Calculated properties

- InGaSSe, sheet, -1.5% biaxial strain in its plane: PBEsol calculated band gap 1.36 eV